DFT results

crystal	case	functional	remark	result
an isolated pair of neutral Ti and Sn atoms	lowest electronic state found, head-on collision, by centre-of-mass energy	scalar-relativistic Hartree-Fock	not checked against measurements	apsis of the collision at 1 eV 2.245 Å; apsis of the collision at 3 eV 2.078 Å; apsis of the collision at 10 eV 1.766 Å; apsis of the collision at 30 eV 1.451 Å; apsis of the collision at 100 eV 1.133 Å; apsis of the collision at 300 eV 0.850 Å
single gas-phase pair of neutral Y atoms	head-on impact, CM-frame energies, lowest electronic state obtained	scalar-relativistic LDA	not checked against measurements	apsis of the collision at 1000 eV 0.643 Å; apsis of the collision at 3000 eV 0.4614 Å